Relaxed structures from a DFT study of interstitial H near the interface of SiO2 on 4H-SiC(11-20)

They can include metastable forms and reference structures, such as a clean host or a free molecule. Learned potentials proposed many of the starting structures, and made any amorphous part.

A periodic cell (C160H9O114Si212, charge +1), relaxed in HSE06:
495
Lattice="10.6618 10.0772 0 -10.6618 10.0772 0 0.455 0.5969 26.1351" pbc="T T T"
C 8.098 12.201 0.547
C -4.256 9.506 0.649
C 6.407 9.554 0.645
Si -7.86 10.224 0.642
Si 2.787 10.212 0.649
C -7.84 12.147 0.603
C 2.753 12.137 0.564
Si 4.57 5.184 0.737
C -6.12 7.068 0.667
C 4.557 7.08 0.685
Si -4.328 7.605 0.682
Si 6.338 7.673 0.731
Si 8.114 10.301 0.74
C -2.495 12.126 0.668
Si -4.281 12.804 0.732
Si 4.57 15.263 0.743
C -0.637 17.288 0.721
Si 1.019 2.629 0.783
C 0.937 4.525 0.801
C -4.33 4.597 0.841
Si -0.737 5.337 0.815
C -0.598 7.203 0.777
C -9.581 9.509 0.776
C 1.067 9.506 0.778
Si -2.55 10.197 0.839
Si 0.971 12.724 0.771
Si 6.324 12.806 0.788
C 0.887 14.603 0.758
C -4.314 14.671 0.794
Si -0.802 15.42 0.76
Si 1.184 7.657 0.926
Si 1.159 17.739 0.893
Si 0.126 0.168 2.242
Si -1.646 2.726 2.155
C -3.392 7.1 2.237
C -6.989 9.611 2.21
C 3.667 9.616 2.212
C 9.014 9.656 2.241
Si -5.22 10.223 2.178
Si 5.438 10.238 2.179
C -5.178 12.116 2.222
Si -6.957 12.741 2.187
Si 3.665 12.742 2.196
Si -1.632 12.796 2.24
C 3.66 14.621 2.242
Si -1.621 17.847 2.239
C 0.114 2.051 2.272
C 3.69 4.547 2.253
C -1.637 4.615 2.291
Si -3.414 5.217 2.33
Si 1.915 5.152 2.308
C 7.266 7.108 2.255
Si -6.952 7.706 2.257
Si -1.608 7.736 2.275
Si 3.721 7.708 2.274
C -1.632 9.617 2.305
Si 0.13 10.223 2.264
C 0.116 12.115 2.267
C 5.432 12.121 2.262
C -1.645 14.688 2.276
Si 1.888 15.235 2.288
Si -3.42 15.299 2.312
C 1.991 7.024 2.4
C 1.97 17.1 2.372
C -4.31 9.612 3.737
C 6.351 9.618 3.731
C -7.861 12.131 3.74
C 2.785 12.129 3.748
C 8.12 12.162 3.725
Si 1.015 2.673 3.801
C -4.323 4.569 3.823
C 1.02 4.553 3.832
Si -0.748 5.199 3.828
Si 4.576 5.196 3.795
C -6.056 7.092 3.776
C -0.74 7.096 3.811
C 4.614 7.096 3.791
Si -4.288 7.725 3.777
Si 1.038 7.707 3.849
Si 6.378 7.732 3.789
C -9.635 9.605 3.773
C 1.03 9.599 3.789
Si -7.863 10.24 3.759
Si 2.799 10.237 3.768
Si -2.54 10.256 3.809
Si 8.123 10.269 3.769
C -2.533 12.151 3.765
Si -4.315 12.755 3.781
Si 1.014 12.752 3.808
Si 6.337 12.758 3.79
C -4.316 14.643 3.811
C 1.006 14.631 3.817
Si -0.758 15.293 3.812
Si 4.566 15.271 3.788
C -0.748 17.19 3.782
Si 1.032 17.794 3.829
Si 0.131 0.164 5.315
C 0.125 2.054 5.327
Si -1.651 2.687 5.298
C -1.648 4.573 5.341
C 3.688 4.569 5.324
Si -3.423 5.203 5.344
C -3.41 7.099 5.315
C 7.255 7.101 5.318
Si -6.966 7.719 5.312
Si -1.638 7.723 5.336
Si 3.7 7.719 5.322
C -6.976 9.608 5.297
C -1.648 9.614 5.327
C 3.688 9.609 5.3
C 9.011 9.623 5.302
Si -5.204 10.24 5.295
Si 0.13 10.238 5.329
Si 5.461 10.243 5.292
C -5.202 12.132 5.309
C 0.123 12.129 5.329
C 5.456 12.134 5.319
Si -6.98 12.756 5.297
Si -1.648 12.768 5.321
Si 3.681 12.758 5.3
C 3.681 14.646 5.319
C -1.646 14.655 5.332
Si -3.422 15.283 5.338
Si 1.909 15.277 5.341
C 1.92 17.171 5.346
Si -1.639 17.81 5.319
Si 1.915 5.197 5.352
C 1.925 7.092 5.363
C -6.077 7.097 6.84
C 4.587 7.097 6.846
Si -4.304 7.725 6.848
Si 6.359 7.726 6.847
C -4.313 9.613 6.834
C 6.35 9.614 6.829
Si -7.867 10.242 6.84
Si 2.796 10.242 6.843
Si 8.125 10.248 6.842
C -7.87 12.135 6.832
C -2.541 12.139 6.848
C 2.791 12.136 6.833
C 8.122 12.14 6.837
C -0.746 17.182 6.849
Si 1.015 2.682 6.866
C -4.312 4.573 6.868
C 1.021 4.57 6.877
Si -0.752 5.204 6.87
Si 4.578 5.203 6.859
C -0.746 7.1 6.863
Si 1.028 7.722 6.881
C -9.643 9.613 6.85
C 1.02 9.612 6.859
Si -2.538 10.246 6.859
Si -4.317 12.761 6.854
Si 1.016 12.761 6.868
Si 6.346 12.762 6.857
C -4.31 14.649 6.862
C 1.02 14.649 6.868
Si -0.753 15.287 6.862
Si 4.577 15.281 6.856
Si 1.029 17.802 6.869
C 0.124 2.063 8.404
Si -1.651 2.688 8.385
C -1.642 4.576 8.393
C 3.689 4.572 8.39
Si -3.416 5.208 8.397
Si 1.915 5.205 8.409
C -3.411 7.102 8.379
C 1.921 7.1 8.403
C 7.253 7.101 8.371
Si -6.967 7.723 8.374
Si -1.637 7.727 8.394
Si 3.695 7.723 8.377
C -6.979 9.611 8.374
C -1.649 9.616 8.387
C 3.683 9.612 8.374
C 9.013 9.617 8.375
Si -5.205 10.244 8.378
Si 0.126 10.248 8.396
Si 5.458 10.246 8.371
C -5.208 12.138 8.387
C 0.122 12.141 8.403
C 5.455 12.14 8.388
Si -6.984 12.761 8.375
Si -1.652 12.767 8.389
Si 3.679 12.762 8.374
C -1.642 14.654 8.387
C 3.688 14.65 8.387
Si -3.416 15.284 8.392
Si 1.915 15.283 8.402
C 1.921 17.178 8.394
Si -1.636 17.806 8.382
Si 0.127 20.325 8.39
Si 1.012 2.689 9.949
C -4.302 4.577 9.929
C 1.029 4.576 9.943
Si -0.745 5.208 9.923
Si 4.584 5.204 9.925
C -6.068 7.098 9.894
C -0.738 7.103 9.92
C 4.593 7.097 9.893
Si -4.295 7.728 9.912
Si 1.031 7.73 9.934
Si 6.366 7.728 9.899
C -9.649 9.622 9.925
C -4.317 9.617 9.913
C 1.011 9.622 9.93
C 6.345 9.618 9.902
Si -7.873 10.243 9.914
Si -2.542 10.247 9.919
Si 2.787 10.244 9.911
Si 8.121 10.248 9.91
C -7.877 12.135 9.899
C -2.546 12.142 9.918
C 2.783 12.136 9.896
C 8.117 12.143 9.918
Si -4.321 12.764 9.931
Si 1.011 12.767 9.948
Si 6.342 12.766 9.931
C -4.304 14.651 9.924
C 1.028 14.654 9.936
Si -0.745 15.288 9.915
Si 4.585 15.282 9.922
C -0.735 17.182 9.908
Si 1.034 17.807 9.925
C -3.379 7.107 11.435
C 7.284 7.105 11.412
Si -6.956 7.715 11.421
Si 3.702 7.715 11.418
C -6.984 9.605 11.447
C -1.656 9.623 11.449
C 3.676 9.606 11.442
C 9.008 9.624 11.44
Si -5.221 10.253 11.448
Si 5.439 10.257 11.432
Si -6.996 12.758 11.43
Si 3.665 12.761 11.425
C -1.629 14.658 11.442
Si -3.405 15.286 11.45
C 1.934 17.183 11.449
Si -1.609 17.815 11.442
C 0.11 2.082 11.506
Si -1.66 2.693 11.456
C -1.627 4.58 11.451
C 3.696 4.563 11.459
Si -3.403 5.211 11.458
Si 1.931 5.212 11.477
C 1.93 7.106 11.458
Si -1.61 7.736 11.456
Si 0.117 10.26 11.47
C -5.221 12.144 11.47
C 5.44 12.148 11.466
C 0.107 12.16 11.505
Si -1.662 12.771 11.452
C 3.696 14.642 11.453
Si 1.931 15.29 11.47
Si 0.12 20.338 11.466
C -6.009 7.039 12.889
C 4.651 7.039 12.88
Si -4.276 7.743 12.945
Si 6.384 7.746 12.909
C -7.927 12.117 12.909
C 2.728 12.118 12.899
C -4.282 4.576 13.007
C 1.085 4.625 13.049
Si -0.708 5.234 12.964
Si 4.599 5.163 13.001
C -0.704 7.116 12.996
Si 1.076 7.748 13.009
C -4.357 9.632 12.977
C 0.996 9.624 13
C 6.303 9.636 12.953
Si -7.896 10.236 12.981
Si -2.579 10.229 12.978
Si 2.759 10.239 12.972
Si 8.082 10.231 12.969
C -2.582 12.126 12.974
C 8.081 12.128 12.983
Si -4.334 12.766 13.022
Si 6.328 12.772 13.018
C -4.285 14.649 13.002
C 1.082 14.703 13.038
Si 4.599 15.241 12.995
Si -0.708 15.314 12.951
C -0.7 17.195 12.978
Si 1.078 17.825 12.997
C 1 19.701 12.997
Si 1.017 2.727 13.057
Si 1.012 12.806 13.056
Si -1.686 2.735 14.43
C 7.269 7.169 14.433
Si -6.8 7.687 14.385
Si 3.863 7.697 14.374
C 8.988 9.561 14.446
Si -7.09 12.678 14.431
Si 3.563 12.684 14.417
Si -1.69 12.817 14.413
C -1.623 4.615 14.467
Si -3.372 5.307 14.482
C -3.398 7.167 14.491
C 2.083 7.216 14.53
Si -1.639 7.706 14.518
C -6.946 9.529 14.474
C 3.71 9.537 14.457
C -1.675 9.562 14.459
Si 0.034 10.222 14.503
Si 5.434 10.246 14.526
Si 10.695 10.222 14.497
C 5.349 12.136 14.534
C -1.625 14.695 14.452
Si -3.373 15.389 14.466
C 2.078 17.29 14.517
Si -1.635 17.783 14.494
C 0.059 2.043 14.581
C 3.732 4.505 14.599
Si 1.998 5.335 14.597
Si -5.217 10.226 14.564
C -5.302 12.123 14.552
C 0.051 12.12 14.585
C 3.724 14.584 14.577
Si 1.991 15.412 14.586
H -2.169 9.938 15.361
H 8.495 9.933 15.352
H -7.778 12.164 15.631
H 2.874 12.172 15.617
O -5.9 7.275 15.722
O 4.78 7.297 15.701
O -4.224 5.013 15.841
O 0.963 5.074 15.822
O -0.962 6.929 15.841
O -7.606 9.488 15.778
O -4.461 9.475 15.818
O 3.065 9.502 15.769
O 6.204 9.509 15.768
O -5.167 12.769 15.847
O 5.478 12.772 15.835
O -4.215 15.099 15.834
O 0.958 15.137 15.81
O -0.96 17.002 15.816
O 0.558 19.544 15.846
Si -0.644 5.322 15.901
Si 6.316 7.869 15.87
O 0.565 9.47 15.851
O -2.237 12.433 15.924
Si -0.648 15.396 15.888
Si 1.785 18.494 15.94
O 0.336 2.447 15.965
Si -4.366 7.831 15.961
Si 1.8 8.428 15.953
O 8.458 12.424 15.953
O 0.306 12.513 15.979
Si -5.644 14.353 15.985
Si 4.998 14.36 15.967
Si -0.972 2.818 16.924
Si -1.018 12.895 16.911
O -1.058 4.435 17.203
O -1.075 14.511 17.192
O 7.069 7.573 17.254
O 1.68 17.695 17.328
O -3.724 7.511 17.423
O 1.713 7.664 17.364
O 4.395 14.679 17.416
O 4.465 4.562 17.467
O -0.961 2.084 18.325
O -1.093 12.147 18.306
Si 7.3 8.078 18.775
Si -3.49 8.121 18.915
Si 1.761 17.862 18.925
Si 1.757 7.852 18.963
O -2.043 8.859 18.995
O 8.648 8.964 18.961
Si -6.019 14.368 19.036
Si 4.601 14.36 18.973
O -7.326 8.034 19.2
O 5.946 8.886 19.151
O -4.783 9.065 19.171
O 3.318 8.123 19.276
O 3.952 12.943 19.297
O 6.165 14.325 19.347
O 0.636 8.96 19.351
O -6.401 12.865 19.404
O 0.668 18.973 19.355
O -4.46 14.561 19.483
H -3.623 16.083 19.489
O -6.95 10.429 19.605
O 3.989 10.481 19.644
O -3.148 16.89 19.73
O 1.456 16.523 19.795
Si -1.269 2.131 19.903
O 3.734 5.304 19.867
O 1.434 6.532 19.853
Si -6.245 9.025 19.852
Si 4.524 9.001 19.878
Si -1.371 12.215 19.886
O 3.855 15.452 19.877
Si -0.819 9.233 20.005
Si -0.783 19.312 19.988
O -3.464 7.065 20.131
Si 3.38 11.804 20.246
O 1.768 11.949 20.232
O 7.848 12.525 20.2
O -2.893 12.607 20.235
O 1.879 2.118 20.281
Si -7.223 11.82 20.296
O -1.008 10.767 20.448
O 9.818 10.772 20.452
O -0.419 13.295 20.617
O -0.4 3.239 20.687
Si 6.922 13.751 20.657
Si 2.54 15.779 20.743
Si 2.498 5.753 20.799
Si -3.757 13.845 20.773
Si 1.054 13.033 21.187
Si 1.064 3.046 21.314
O -2.916 4.87 21.34
O 1.849 14.429 21.3
O -0.881 8.455 21.414
O 4.705 8.636 21.439
O -6.075 8.654 21.418
O -0.933 18.518 21.373
O 1.763 4.489 21.46
Si -3.469 6.359 21.583
O -2.87 14.903 21.591
O -6.781 11.726 21.848
O 3.734 11.882 21.82
O 5.853 13.29 21.756
O -4.913 13.447 21.806
O 3.105 6.64 22.01
O 3.044 16.661 22.01
O -4.975 6.389 22.185
O 5.731 6.367 22.289
Si -6.245 7.372 22.385
Si 4.484 7.383 22.424
O -2.515 7.02 22.709
Si -5.584 12.319 22.731
Si 5.03 12.277 22.677
O 1.019 12.44 22.716
Si -3.446 15.951 22.67
O 1.053 2.348 22.786
Si -1.622 8.351 22.832
Si -1.613 18.497 22.817
O -2.401 17.12 22.878
O 5.905 10.99 23.031
O 8.015 9.607 23.148
O -4.476 11.222 23.061
O -2.595 9.58 23.198
O -6.274 7.89 23.913
O 4.42 7.918 23.942
O -0.439 18.473 23.94
O -0.497 8.263 24.003
Si 7.204 10.74 23.959
Si -3.279 10.772 24.033
O 8.068 12.112 23.971
O 4.551 12.982 24.041
Si 0.905 13.346 24.018
O -0.602 13.961 24.024
O -0.622 3.765 24.069
O -2.212 12.027 24.143
O -6.146 12.959 24.084
Si 0.864 3.146 24.177
O -3.5 15.275 24.159
O 2.22 4.041 24.377
O 2.261 14.105 24.368
O -3.065 4.563 24.469
Si -2.014 3.306 24.778
Si -1.303 12.929 25.116
Si 3.682 13.724 25.147
Si 3.624 3.667 25.155
Si -6.709 8.343 25.388
Si 3.967 8.354 25.41
O -4.111 10.524 25.433
O 6.482 10.47 25.418
Si -0.355 19.092 25.413
Si -2.889 5.788 25.539
O -3.213 7.407 25.49
Si -0.341 8.939 25.45
O -6.775 9.98 25.508
O 3.865 9.99 25.511
O 0.51 12.614 25.535
Si -2.961 15.988 25.501
O 0.767 2.456 25.644
O 4.308 5.088 25.564
O 7.512 7.537 25.565
O -1.517 10.049 25.632
O 0.945 9.976 25.572
O 9.143 10.133 25.552
H -4.503 12.982 25.641
O 4.326 15.154 25.56
O 0.971 20.05 25.573
O -1.282 5.644 25.714
O 2.475 7.753 25.732
O -1.378 15.641 25.677
O 2.464 17.818 25.713
H 6.004 12.972 25.755
H 1.884 15.597 26.033
H 1.911 5.523 26.064

A periodic cell (C160H9O114Si212, net moment 1 μB), relaxed in HSE06:
495
Lattice="10.6618 10.0772 0 -10.6618 10.0772 0 0.455 0.5969 26.1351" pbc="T T T"
C -4.253 9.492 0.649
Si -7.864 10.221 0.646
Si 2.795 10.228 0.646
C -7.843 12.143 0.608
C 2.824 12.151 0.603
C 8.104 12.203 0.555
Si 4.572 5.183 0.736
C -6.12 7.067 0.67
C 4.559 7.08 0.687
Si -4.326 7.602 0.69
Si 6.342 7.674 0.734
C 6.409 9.558 0.651
Si 8.116 10.302 0.745
C -2.517 12.091 0.655
Si -4.28 12.798 0.747
Si 4.564 15.259 0.739
Si -0.794 15.411 0.735
C -0.632 17.286 0.731
Si 1.018 2.626 0.784
C 0.935 4.52 0.801
C -4.332 4.594 0.846
Si -0.738 5.337 0.817
C -0.602 7.2 0.77
C -9.585 9.506 0.78
C 1.076 9.501 0.77
Si -2.541 10.216 0.794
Si 1.019 12.7 0.778
Si 6.328 12.804 0.795
C 0.9 14.598 0.765
C -4.316 14.672 0.792
Si 1.181 7.659 0.915
Si 1.16 17.735 0.899
Si 0.125 0.166 2.245
Si -1.643 2.726 2.161
C -3.389 7.094 2.243
C -6.987 9.61 2.211
C 3.671 9.615 2.214
C 9.014 9.654 2.247
Si -5.213 10.222 2.175
Si 0.13 10.23 2.248
Si 5.44 10.24 2.184
C -5.19 12.115 2.239
Si -6.957 12.739 2.192
Si 3.691 12.744 2.201
Si -1.63 12.777 2.19
C 3.668 14.625 2.249
Si -1.62 17.842 2.24
C 0.116 2.049 2.276
C 3.689 4.546 2.255
C -1.635 4.613 2.296
Si -3.414 5.215 2.333
Si 1.915 5.153 2.306
C 7.268 7.107 2.261
Si -6.95 7.705 2.258
Si -1.606 7.741 2.267
Si 3.72 7.709 2.272
C -1.632 9.614 2.283
C 0.129 12.116 2.28
C 5.454 12.122 2.281
C -1.645 14.681 2.252
Si 1.889 15.231 2.284
Si -3.417 15.295 2.302
C 1.988 7.023 2.396
C 1.975 17.1 2.379
C -4.306 9.611 3.737
C 6.353 9.616 3.737
C -7.864 12.131 3.746
C 8.129 12.161 3.735
Si 1.015 2.672 3.803
C -4.319 4.568 3.83
C 1.02 4.552 3.833
Si -0.747 5.202 3.828
Si 4.579 5.195 3.791
C -6.052 7.094 3.781
C -0.739 7.097 3.809
C 4.614 7.095 3.792
Si -4.284 7.726 3.776
Si 1.039 7.71 3.843
Si 6.379 7.73 3.789
C -9.634 9.604 3.777
C 1.031 9.599 3.783
Si -7.861 10.239 3.758
Si 2.799 10.24 3.764
Si -2.534 10.258 3.787
Si 8.124 10.268 3.772
C 2.793 12.131 3.753
C -2.527 12.152 3.751
Si 1.015 12.749 3.806
Si -4.31 12.752 3.779
Si 6.347 12.758 3.799
C -4.313 14.642 3.809
C 1.009 14.63 3.818
Si -0.757 15.284 3.794
Si 4.569 15.273 3.789
C -0.747 17.186 3.784
Si 1.033 17.79 3.829
Si 0.132 0.164 5.316
C 0.127 2.054 5.332
Si -1.646 2.688 5.301
C -1.645 4.574 5.344
C 3.689 4.569 5.324
Si -3.421 5.205 5.346
Si 1.917 5.198 5.349
C -3.407 7.101 5.319
C 7.255 7.1 5.321
Si -6.963 7.72 5.312
Si -1.636 7.726 5.331
Si 3.7 7.72 5.319
C -6.974 9.609 5.299
C -1.647 9.616 5.319
C 3.689 9.609 5.302
C 9.013 9.62 5.306
Si -5.2 10.241 5.29
Si 0.132 10.24 5.32
Si 5.462 10.243 5.292
C -5.2 12.133 5.313
C 0.126 12.13 5.334
C 5.46 12.135 5.326
Si -6.977 12.756 5.296
Si -1.647 12.766 5.307
Si 3.683 12.758 5.3
C 3.683 14.647 5.322
C -1.645 14.653 5.325
Si -3.42 15.281 5.332
Si 1.909 15.276 5.337
Si -1.638 17.806 5.317
C 1.926 7.093 5.362
C 1.922 17.171 5.35
C -6.075 7.099 6.843
C 4.588 7.098 6.847
Si -4.303 7.726 6.847
Si 6.36 7.725 6.846
C -4.312 9.615 6.835
C 6.351 9.614 6.832
Si -7.865 10.243 6.839
Si -2.536 10.248 6.85
Si 2.796 10.243 6.84
Si 8.126 10.248 6.842
C -7.868 12.137 6.835
C -2.538 12.141 6.845
C 2.792 12.137 6.836
C 8.124 12.141 6.842
Si 1.017 2.683 6.866
C -4.31 4.575 6.872
C 1.023 4.571 6.878
Si -0.75 5.207 6.869
Si 4.58 5.203 6.857
C -0.745 7.102 6.863
Si 1.03 7.724 6.877
C -9.641 9.614 6.853
C 1.02 9.613 6.857
Si -4.314 12.761 6.852
Si 1.016 12.761 6.866
Si 6.348 12.763 6.859
C -4.309 14.65 6.862
C 1.021 14.649 6.87
Si -0.752 15.286 6.855
Si 4.578 15.282 6.855
C -0.745 17.181 6.85
Si 1.03 17.802 6.868
C 0.125 2.065 8.406
Si -1.65 2.69 8.385
C -1.641 4.578 8.395
C 3.69 4.573 8.392
Si -3.415 5.21 8.397
Si 1.916 5.207 8.407
C -3.41 7.104 8.381
C 1.921 7.102 8.404
C 7.253 7.102 8.374
Si -6.966 7.725 8.374
Si -1.637 7.729 8.391
Si 3.695 7.725 8.375
C -6.978 9.613 8.376
C -1.649 9.618 8.384
C 3.684 9.613 8.375
C 9.014 9.618 8.377
Si -5.204 10.246 8.376
Si 0.126 10.249 8.392
Si 5.458 10.247 8.37
C -5.206 12.14 8.389
C 0.123 12.142 8.406
C 5.456 12.141 8.392
Si -6.982 12.762 8.374
Si -1.651 12.768 8.385
Si 3.679 12.763 8.373
C -1.642 14.655 8.385
C 3.689 14.652 8.389
Si -3.416 15.285 8.389
Si 1.915 15.284 8.4
C 1.922 17.18 8.396
Si -1.636 17.806 8.381
Si 0.128 20.326 8.389
Si 1.012 2.692 9.949
C -4.302 4.579 9.931
C 1.029 4.579 9.944
Si -0.745 5.211 9.922
Si 4.584 5.206 9.924
C -6.068 7.1 9.895
C -0.738 7.106 9.921
C 4.592 7.099 9.894
Si -4.295 7.731 9.912
Si 1.031 7.732 9.932
Si 6.366 7.73 9.899
C -9.649 9.624 9.927
C -4.318 9.62 9.914
C 1.01 9.624 9.929
C 6.345 9.62 9.904
Si -7.872 10.245 9.913
Si -2.542 10.25 9.916
Si 2.787 10.246 9.909
Si 8.121 10.25 9.909
C -7.877 12.137 9.902
C -2.546 12.144 9.92
C 2.783 12.138 9.897
C 8.117 12.145 9.92
Si -4.321 12.766 9.931
Si 1.01 12.769 9.947
Si 6.342 12.769 9.931
C -4.304 14.654 9.926
C 1.028 14.656 9.937
Si -0.746 15.289 9.913
Si 4.585 15.284 9.921
C -0.736 17.183 9.909
Si 1.034 17.809 9.925
C -3.38 7.11 11.438
C 7.283 7.108 11.415
Si -6.956 7.718 11.421
Si 3.702 7.718 11.417
C -6.985 9.608 11.449
C -1.658 9.626 11.449
C 3.675 9.609 11.442
C 9.007 9.627 11.441
Si -5.222 10.256 11.448
Si 5.438 10.259 11.431
Si -6.996 12.761 11.431
Si 3.664 12.764 11.424
C -1.63 14.661 11.443
C 1.933 17.186 11.45
Si -1.61 17.817 11.442
C 0.11 2.085 11.508
Si -1.661 2.696 11.456
C -1.627 4.584 11.452
C 3.695 4.566 11.461
Si -3.404 5.214 11.458
Si 1.93 5.214 11.476
C 1.929 7.109 11.458
Si -1.611 7.74 11.455
Si 0.115 10.263 11.467
Si 10.781 10.263 11.466
C -5.221 12.147 11.473
C 0.106 12.162 11.506
C 5.439 12.151 11.467
Si -1.663 12.773 11.454
C 3.695 14.645 11.453
Si -3.406 15.289 11.45
Si 1.93 15.292 11.468
C -6.01 7.042 12.889
C 4.65 7.043 12.882
Si -4.278 7.746 12.946
Si 6.382 7.749 12.911
C -7.928 12.12 12.912
C 2.726 12.121 12.898
C -4.284 4.58 13.008
C 1.084 4.629 13.049
Si -0.71 5.238 12.963
Si 4.598 5.166 13.003
C -0.706 7.12 12.997
Si 1.074 7.752 13.007
C -4.359 9.636 12.979
C 0.994 9.628 12.999
C 6.302 9.64 12.954
Si -7.898 10.239 12.982
Si -2.581 10.233 12.978
Si 2.757 10.243 12.97
Si 8.081 10.235 12.969
C -2.582 12.13 12.983
C 8.079 12.132 12.983
Si -4.335 12.77 13.025
Si 6.327 12.776 13.018
C -4.286 14.653 13.004
C 1.079 14.706 13.037
Si 4.597 15.244 12.994
Si -0.711 15.316 12.952
C -0.702 17.197 12.979
Si 1.076 17.828 12.996
C 0.999 19.704 12.999
Si 1.015 2.73 13.058
Si 1.01 12.809 13.054
Si -1.688 2.739 14.428
C 7.266 7.174 14.438
Si -6.803 7.691 14.384
Si 3.86 7.701 14.374
C 8.986 9.566 14.447
Si -7.092 12.682 14.433
Si 3.562 12.688 14.416
Si -1.689 12.82 14.425
C -1.626 4.62 14.467
Si -3.377 5.311 14.484
C -3.401 7.171 14.495
C 2.081 7.221 14.529
Si -1.642 7.711 14.517
C -6.95 9.532 14.476
C 3.707 9.542 14.456
C -1.676 9.566 14.458
Si 0.032 10.228 14.5
Si 10.694 10.224 14.499
Si 5.431 10.251 14.524
C 5.347 12.14 14.534
C -1.627 14.699 14.456
Si -3.376 15.394 14.469
C 2.076 17.293 14.514
Si -1.638 17.787 14.495
C 0.056 2.046 14.583
C 3.73 4.509 14.602
Si 1.996 5.34 14.597
Si -5.22 10.23 14.565
C -5.304 12.128 14.556
C 0.054 12.126 14.586
C 3.721 14.587 14.575
Si 1.99 15.414 14.582
H -2.17 9.942 15.362
H 8.492 9.937 15.352
H -7.78 12.167 15.633
H 2.874 12.175 15.616
O -5.905 7.277 15.72
O 4.776 7.303 15.702
O -4.231 5.016 15.843
O 0.961 5.078 15.821
O -0.964 6.934 15.841
O -7.609 9.485 15.781
O -4.466 9.478 15.819
O 0.563 9.477 15.849
O 3.062 9.505 15.768
O 6.199 9.518 15.768
O 5.473 12.775 15.835
O -4.219 15.104 15.837
O 0.956 15.144 15.806
O -0.963 17.009 15.818
O 0.557 19.544 15.847
Si -0.647 5.328 15.9
Si 6.31 7.878 15.874
O -2.22 12.435 15.944
O 8.45 12.431 15.949
O -5.17 12.774 15.851
Si -0.649 15.404 15.889
Si 1.782 18.489 15.943
O 0.328 2.452 15.968
Si -4.373 7.834 15.964
Si 1.795 8.433 15.951
O 0.32 12.52 15.977
Si -5.647 14.358 15.992
Si 4.99 14.363 15.97
Si -0.983 2.826 16.923
Si -0.994 12.903 16.924
O -1.064 4.443 17.201
O -1.069 14.521 17.193
O 7.052 7.591 17.263
O 1.669 17.68 17.324
O -3.745 7.514 17.428
O 1.696 7.668 17.359
O 4.371 14.679 17.412
O 4.462 4.572 17.473
O -0.985 2.096 18.323
O -1.026 12.175 18.33
Si 7.281 8.063 18.796
Si -3.519 8.131 18.922
Si 1.745 17.852 18.925
Si 1.723 7.862 18.959
O -2.074 8.869 18.994
O 8.62 8.958 18.994
Si -6.057 14.372 19.047
Si 4.56 14.362 18.975
O -7.346 8.047 19.186
O 5.919 8.844 19.2
O -4.813 9.076 19.17
O 3.281 8.14 19.276
O 0.598 8.966 19.34
O 3.876 12.965 19.304
O 6.126 14.301 19.335
O 0.649 18.973 19.326
O -6.466 12.87 19.39
O -4.51 14.55 19.523
H -3.639 16.056 19.49
O -6.983 10.437 19.633
O 3.977 10.508 19.596
O -3.132 16.85 19.706
O 1.395 6.539 19.84
O 1.442 16.524 19.809
Si -1.303 2.137 19.901
O 3.688 5.311 19.864
Si -6.272 9.031 19.859
Si 4.48 9.025 19.883
Si -1.347 12.234 19.906
O 3.837 15.473 19.874
Si -0.851 9.238 20.009
Si -0.786 19.319 19.99
O -3.493 7.071 20.133
O 1.803 2.136 20.241
O 7.809 12.509 20.188
O -2.877 12.638 20.192
Si -7.298 11.837 20.286
Si 3.348 11.803 20.256
O 1.738 11.921 20.295
O 9.806 10.783 20.438
O -1.036 10.768 20.452
Si 6.887 13.74 20.648
O -0.456 3.254 20.695
O -0.42 13.285 20.695
Si 2.453 5.763 20.796
Si -3.776 13.82 20.79
Si 2.521 15.764 20.76
Si 1.014 3.056 21.308
O -2.94 4.863 21.309
Si 1.051 13.007 21.284
O 1.859 14.404 21.309
O -0.915 8.451 21.409
O -6.101 8.644 21.417
O -0.878 18.551 21.391
O 1.717 4.498 21.453
O 4.594 8.713 21.46
Si -3.488 6.349 21.58
O -2.935 14.906 21.618
O 3.743 11.853 21.819
O -4.887 13.313 21.816
O 5.828 13.296 21.758
O -6.917 11.792 21.852
O 3.05 6.662 22.003
O 3.028 16.656 22.019
O -4.99 6.384 22.186
O 5.678 6.436 22.156
Si -6.262 7.364 22.392
Si 4.423 7.422 22.407
Si -3.517 16.032 22.615
O -2.515 6.982 22.701
Si -5.659 12.248 22.733
Si 5.019 12.278 22.691
O 1.02 2.353 22.776
Si -1.654 8.337 22.832
O 1.022 12.397 22.789
O -2.435 17.169 22.784
Si -1.605 18.518 22.814
O -4.708 11.007 23.047
O 5.915 11.003 23.038
O 8.036 9.639 23.142
O -2.673 9.531 23.179
O -6.281 7.889 23.916
O 4.413 7.902 23.942
O -0.52 8.258 23.992
Si -3.432 10.7 23.989
Si 7.213 10.754 23.967
O -2.493 12.023 24.021
O 8.079 12.123 23.979
O -0.456 18.454 23.957
O -0.619 3.78 24.078
O -6.139 12.949 24.089
O 4.545 12.986 24.051
O -0.62 13.814 24.123
O -3.655 15.449 24.122
Si 0.861 3.146 24.176
Si 0.876 13.201 24.177
O 2.227 4.025 24.368
O 2.234 14.092 24.358
O -3.067 4.565 24.471
Si -2.009 3.317 24.79
Si -1.924 13.238 24.945
Si 3.646 13.736 25.142
Si 3.628 3.658 25.16
Si -6.711 8.341 25.393
Si 3.968 8.352 25.414
Si -0.356 8.944 25.438
O -4.172 10.445 25.433
O 6.491 10.473 25.422
Si -0.36 19.083 25.426
Si -2.895 5.786 25.545
O -3.215 7.403 25.494
O -6.797 9.978 25.506
O 3.872 9.987 25.512
Si -2.974 15.986 25.484
O 0.767 2.453 25.642
O 4.297 5.083 25.57
O 7.52 7.55 25.577
O 0.96 9.931 25.566
O -1.524 10.055 25.591
O 9.146 10.134 25.558
O 0.792 12.496 25.64
O 4.32 15.162 25.555
O -1.369 15.717 25.625
O 0.968 20.045 25.577
O -1.288 5.635 25.722
O 2.483 7.737 25.735
H -4.555 12.954 25.69
O 2.464 17.816 25.72
H 6.015 12.96 25.764
H 1.897 15.584 26.036
H 1.91 5.519 26.064
